monoclinic As3Cd2PSn2 [C2] by r2SCAN+rVV10 => mean phonon frequency 157 cm-1, Debye temperature of the mean phonon frequency 301 K, widest phonon gap 47 cm-1, zero point energy 29.2 meV/atom, isochoric specific heat at 298 K 0.262 J/(g K)